First-principles data

10^19.25 cm⁻³ Si in AlGaN with 30% Al, grown at 1200 °C and Δμ(N) = −1 eV / HSE (32% exact exchange) defect energies with charge neutrality / log10 of the free electrons per cm³: 19.23 / log10 of the cation vacancies per cm³, bound ones included: 17.30 / supersaturation of the donor: 0.336 eV